Computed values

Compound  Space group  System  Functional  Remark  Result
GeSi3  P-4m2  -  GW (G₀W₀@PBE)  -  calculated smallest direct gap 1.144 eV
Sn₂BaO₃  C2/c, No. 15  P = 2 GPa  GW (G₀W₀@HSE06)  -  photon energy at which the absorption coefficient reaches 10 μm⁻¹ 2.932 eV; reflectivity at 589 nm 17.35 %; n(589 nm) 2.428; extinction coefficient k at 589 nm 0.000; n(193 nm) 1.909; extinction coefficient k at 193 nm 1.020
Hg₅S₃Se₂  Cm, No. 8  uniaxial [010] strain of +1.6%  PBEsol  -  calculated E_gap 0.00 eV
Ga₂BeSiN₄  I4̄2m, No. 121  -  PET-OMat-S (machine-learned potential)  -  elastic modulus C44 175.2 GPa; ν_VRH 0.217; v_L (polycrystal) 8.721 km s⁻¹; S-wave velocity of the polycrystalline material 5.244 km s⁻¹; Debye temperature (elastic) 799.9 K
Fe₄ZrHf  P3̄m1, No. 164  -  PBEsol  -  volume 13.7 Å³ per atom
Mn5Si2Al  I4/mmm  on the lattice of Mn5Ga2Al  HSE06  -  density of states within about 0.2 eV of the Fermi energy 0.464 states/eV per atom; spin polarization ratio near the Fermi energy -33.31 %; largest on-site spin moment 3.653 Bohr magnetons
Ta₂Hf₂Se₇Te  Pm, No. 6  -  TM  -  density of states within about 0.4 eV of the Fermi energy 0.392 states/eV per atom
Zn₃SeTe₂  C222, No. 21  +1.5% (001) biaxial strain, out-of-plane dimension fixed  Stillinger-Weber (force field)  doubtful: it relaxed to a cell whose proportions differ from the given one's by over 8%  ΔE vs. the undeformed cell 5.306 meV atom⁻¹; ⟨σ_∥⟩ (tension positive) 2.152 GPa